At the r2SCAN+D3(BJ) level, Nb<sub>3</sub>WS<sub>8</sub> (R-3m) shows a ΔE<sub>f</sub> of -1.10 eV/atom.